Calculated properties

| Compound | Theory | Nearest-neighbour Al_ads–Ir_surf distance [angstrom] | Minimum Al-Al bond length between adsorbate and surface [angstrom] | Nearest-neighbour C_ads–Al_surf distance [angstrom] | Nearest-neighbour C_ads–Ir_surf distance [angstrom] | Longest intra-adsorbate Al-C bond length [angstrom] | Longest C-C bond length in the adsorbate [angstrom] |
|---|---|---|---|---|---|---|---|
| IrAl(110) slab with Al/Ir termination carrying adsorbed Al(CH3CH(CH2)CH3)(CH2CHCH2) | rev-vdW-DF2 | 2.53 | 2.60 | 2.40 | 2.20 | 2.16 | 1.54 |